DFT results

ordered W0.5Mo0.5Te2 (#187); WC (remark: doubtful); mh* (harmonic average over directions) 0.536 m_e